According to DFT-PBEsol, Mg2Pb2PAs3 (space group C2, no. 5) has a B_0 of 47 GPa.